Within r2SCAN, rhombohedral LiIrSn₂O₆ [#146] (remark: doubtful: two programs disagree under PBEsol) is found to have a cell parameter along the c axis of 14.08 Å.
Within PBEsol, tetragonal Mn₃Pt [#115] (uniaxial [100] strain of -0.8%) is found to have a cell parameter along the c axis of 3.761 Å, a calculated density of 11.90 g/cm3, a nearest-neighbor distance averaged over all atoms of 2.565 Å, a d_min(Pt–first shell) of 2.566 Å, a maximum first-shell bond length around platinum of 2.683 Å and an average transverse strain of 0.280 %.
tetragonal WAu₄ [#87] (uniaxial [100] strain of +1%) was studied in r2SCAN, where its cell parameter along the c axis equals 4.157 Å, its calculated density equals 18.92 g/cm3, its nearest-neighbor distance averaged over all atoms equals 2.829 Å, its d_min(W–first shell) equals 2.838 Å, its maximum first-shell bond length around tungsten equals 2.897 Å and its average transverse strain equals -0.445 %.
Within r2SCAN+D3(BJ), trigonal AgGaSTe [#156] (remark: doubtful) is found to have a cell parameter along the c axis of 16.57 Å.
Within PBEsol, tetragonal ErAgTe₂ [#113] (1 GPa) (remark: doubtful) is found to have a cell parameter along the c axis of 4.682 Å.
Within r2SCAN, tetragonal ScRhIn₅ [#123] (uniaxial [100] strain of +1%) is found to have a cell parameter along the c axis of 7.277 Å, a calculated density of 7.798 g/cm3, a nearest-neighbor distance averaged over all atoms of 2.851 Å, a d_min(In–first shell) of 2.731 Å, a maximum first-shell bond length around indium of 3.250 Å and an average transverse strain of -0.240 %.
Within r2SCAN, CsKIn2F6 [R3] (+2.4% biaxial strain in the (10-10) plane) is found to have a cell parameter along the c axis of 15.91 Å, a calculated density of 4.327 g/cm3, a nearest-neighbor distance averaged over all atoms of 2.298 Å, a d_min(F–first shell) of 2.089 Å, a maximum first-shell bond length around fluorine of 2.106 Å and a strain perpendicular to the (101̄0) plane of -4.062 %.
Within r2SCAN, tetragonal ZrRhAl₅ [#123] (under biaxial strain of -1.6% in the (100) plane) is found to have a cell parameter along the c axis of 6.646 Å, a calculated density of 4.759 g/cm3, a nearest-neighbor distance averaged over all atoms of 2.581 Å, a d_min(Al–first shell) of 2.461 Å, a maximum first-shell bond length around aluminum of 2.940 Å and a strain perpendicular to the (100) plane of 0.771 %.